DFT results

With r2SCAN, we obtain for an O vacancy with two H inside, in amorphous InGaZnO (cation ratio In:Ga:Zn = 2:1:1) (electron chemical potential at the CBM, 8 sampled sites that can bind excess electrons) (remark: a learned potential made the glass; not checked against measurements) a percentage of sites favoring the +2 charge state energetically of 100 %.

Calculations on the gas-phase dissociation TiF4(NHMe2) → TiF3(NHMe2) + F with PBE0-D3(BJ)//ωB97X-D3(BJ) (remark: not checked against measurements) yield a bond dissociation energy at 0 K of 5.32 eV.

Calculations on a surface Ru atom (bonded to 2 H and 9 Ru, and to S of the adsorbate; 0.1 Å above the adsorbate-free surface's top heavy atom; one of 3 alike) beside reacted COS (turned into CHOS (with H from the slab, on Ru)) on Ru(0001), with a full layer of H in fcc hollows (coverage 0.99 per nm²) with r²SCAN ΔSCF on r²SCAN+rVV10 geometries (remark: its lab check passed, but had no case like this; other products may be lower) yield a Ru 3d5/2 core-level binding energy relative to E$_F$ (calibrated against one experimental peak) of 279.92 eV, a Ru 3d5/2 binding energy shift relative to the substrate peak of -0.07 eV, an initial-state Ru 3d5/2 chemical shift referenced to the substrate signal of -0.05 eV and a final-state (screening) contribution to the Ru 3d5/2 binding energy shift from the substrate line of -0.02 eV.

With rev-vdW-DF2, we obtain for the reaction Rh(CH2CHCHCH2)(Cp)* + O* → Rh(cyclo[CCHCHCHCH])(CH2CHCHCH2)* + OH* on Rh(111) (remark: this method puts whole depositions too far uphill) a surface reaction energy ΔE, each adsorbate in its own cell of -0.57 eV.

Calculations on interstitial hydrogen in amorphous InGaZnO$_4$ quenched at 3 K/ps (168-atom cell, configuration 6) with HSE06 (remark: a learned potential made the glass; not checked against measurements; the RPA puts such levels lower in energy) yield a (+1/-1) transition level below the conduction band minimum (most stable site for each charge state, hydride only for charge -1) of -1.04 eV and a CTL (+1/-1) depth from the CBM, most stable site at each charge of -0.71 eV.

With optB88-vdW//rev-vdW-DF2, we obtain for the reaction CH3CHO* → CH3CO* + H* on Ni-terminated δ-Ni2Si(100) (axes b < a < c) (remark: the same calculation in rev-vdW-DF2 missed its lab check) a forward activation barrier from the adsorbed reactant of 0.26 eV and an E$_{TS}$ relative to the gas-phase reactant of -0.71 eV.

Calculations on SiH$_4$ adsorbed on aminated monoclinic HfO$_2$ (001) with surface densities of 3.8 bridging NH$_2$ and 3.8 bridging OH per nm² (coverage 0.95 × 10¹⁴ cm⁻², molecular state) with RPBE-D3//r²SCAN+rVV10 (remark: not checked against measurements; the surface is metastable, as it has a lower form) yield an E$_{ads}$ (negative for stable adsorption) of -0.33 eV.

With r²SCAN+rVV10, we obtain for antipolar Pbca-Hf$_{0.5}$Zr$_{0.5}$O$_2$ with 9.38% of the host cations replaced by beryllium and 4.69% of the oxygen sites left vacant to compensate (fully relaxed, single Zr$_{15}$Hf$_{14}$Be$_3$O$_{61}$ SQS) (remark: not checked against measurements) an energy referenced to the polar Pca21 structure of -24.2 meV per formula unit.

Calculations on orthorhombic In$_4$Rh$_2$Zr$_5$ in Pbam, no. 55 (r2SCAN-relaxed structure, c < a < b) with HSE06 yield an areal ballistic conductance for transport normal to the (001) plane of 0.361 ×10¹⁵ S/m², an areal ballistic conductance for transport normal to the (100) plane of 0.109 ×10¹⁵ S/m², an areal ballistic conductance for transport normal to the (010) plane of 0.0696 ×10¹⁵ S/m², an areal ballistic conductance for transport normal to the (110) plane of 0.104 ×10¹⁵ S/m², an areal ballistic conductance for transport normal to the (101) plane of 0.333 ×10¹⁵ S/m² and an areal ballistic conductance for transport normal to the (011) plane of 0.355 ×10¹⁵ S/m².

With rev-vdW-DF2, we obtain for F at a subsurface interstitial site of Al-terminated θ-CuAl$_2$(001) (5.5 F/nm² adlayer (4 per cell), weakest-bound atom placed in its most stable position 2.15 to 5 Å beneath the surface, all others adsorbed) a largest F-induced displacement of a host atom (all F atoms in the cell combined) of 0.78 Å and a substrate distortion energy E$_{dist}$ per cell from all fluorine atoms combined of 1.40 eV.

Calculations on the reaction CH3O3S* + H2 → MeSO3H + H* at a full inhibitor layer of methanesulfonic acid (bound by MeSO3H + OH* → CH3SO3* + H2O; 3.6 per nm²) on amorphous Al2O3 with 7.2 OH per nm² (1.11 nm² cell, gas at 10 Pa) with transition-state theory on HSE06-D3(BJ)//r²SCAN+rVV10 (remark: r2SCAN+rVV10 missed its lab check on layers' densities and losses; one patch of a glass that a learned potential made; the reference surface relaxed to a lower form; the slab has a lower form) yield a −k$_B$ d ln k$_{des}$/d(1/T) of the gaseous product at 250 °C of 1.26 eV and a log10(k$_{des}$/s⁻¹) of the gaseous product at 250 °C of 5.8.

Calculations on an O atom (bonded to 4 In; 3.04 Å from the defect) (the lower in shift of 2 such) at an O vacancy holding two H (charge +2; as one H on metal and a hydroxyl; the missing O was bonded to 4 In; nearest metals In at 2.1 Å, In at 2.2 Å, In at 2.7 Å, In at 3.1 Å and In at 3.5 Å) in a-In-Zn-O (cation ratio In:Zn = 2:1) with r2SCAN (remark: not checked against measurements; a learned potential made the glass; without the cell's charged background, about 0.2 eV higher per unit of positive charge; with the core hole its sign may differ) yield an O 1s binding energy shift in the initial-state approximation, relative to the O mean in the pristine film of 0.08 eV and an initial-state O 1s core-level binding energy shift relative to the same atom in the defect-free structure of 0.01 eV.

With rev-vdW-DF2//r²SCAN+rVV10, we obtain for the reaction Ru(tmm)(CO)3 → Ru(tmm)(CO)2* + CO (Ru(tmm)(CO)3 = tricarbonyl(trimethylenemethane)ruthenium) at a full inhibitor layer of butanoic acid (bound by nPrCOOH + NH2* → C4H7O2* + NH3; 4.3 per nm²) on amorphous Si$_3$N$_4$ surface with 4.3 NH$_2$ nm⁻² and 4.3 NH nm⁻² (lateral cell area: 1.16 nm²) (remark: not checked against measurements; from a constrained structure, not a true saddle; its edge-sharing tetrahedra may be unusually reactive; one patch of a glass that a learned potential made; the slab has a lower form) a transition-state energy relative to the separated reactants of 3.21 eV, an energy barrier with respect to the adsorbed state of 3.72 eV and a transition-state energy difference between the inhibited and uninhibited surfaces (inhibited − uninhibited, each at its best site) of 2.22 eV.

With PBEsol ΔSCF on r²SCAN+rVV10 geometries, we obtain for an N atom (in Cl4H2NSi2; bonded to 2 H and Si; accepting an H bond from O, donating an H bond to O) of the adsorbed product of the step O-Si(SiCl3)Cl2* + NH3 → O-Si(SiCl3)Cl(NH2)* + HCl (earlier: Si2Cl6 binds at O-H and loses Cl as HCl; SiCl3 = trichlorosilyl) on α-cristobalite SiO2(101) with 4.9 single silanols per nm² (coverage 0.61 per nm²) (remark: its lab check passed, but had no case like this; the product may have lower forms) a BE(N 1s) relative to E$_{vac}$ of the surface prior to adsorption (single-line experimental calibration) of 404.91 eV.

With TASK on r²SCAN+rVV10 geometries, we obtain for Se-site-doped 2H-WSe$_2$ (P63/mmc) with an atomic ratio As/(Se + As) of 2.08% (6.7×10²⁰ cm⁻³) (neutral dopants periodically arranged in the layered bulk, cell fixed to the undoped r2SCAN+rVV10 one, spin-orbit interaction omitted) (remark: not checked against measurements; the sampled k-points may miss some valleys) a distance of E$_F$ below the VB edge (undoped host, equal number of holes, jellium countercharge) of 0.300 eV.

With PW6B95-D3(BJ)//ωB97X-D3(BJ), we obtain for the gas-phase protolysis Ir(EtCp)(chd) + HCOOH → Ir(HCOO)(chd) + EtCpH (EtCpH: 1-ethylcyclopentadiene, chd: 1,3-cyclohexadiene) (remark: the same calculation in ωB97M-V missed its lab check on transition metals' reaction enthalpies) a reaction enthalpy ΔH$_r$ (298 K) of 124.6 kJ mol⁻¹.